Computed values

Calculations on the (110) surface plane of Zr2MnRh in P4/mmm, No. 123 (film 9.0 angstroms in thickness) with HISS (remark: doubtful: it includes the strain energy of another functional's geometry) yield an E_surf of 1.18 J/m².

With vdW-DF, we obtain for the (001) surface of IrBi2 in C2/m (11.4 Å film) (remark: doubtful: it includes the strain energy of another functional's geometry) an E_surf of 0.57 J/m².

With DFT-r2SCAN, we obtain for the (100) surface plane of FeCoPt2 in I4/mmm, No. 139 (film 3.8 angstroms in thickness) (remark: doubtful: it includes the strain energy of another functional's geometry) an E_surf of 2.30 J/m².

With DFT-HSE06, we obtain for the (001) surface plane of Co4Ni in Immm, No. 71 (film 18.3 angstroms in thickness) (remark: doubtful: it includes the strain energy of another functional's geometry) an E_surf of 2.30 J/m².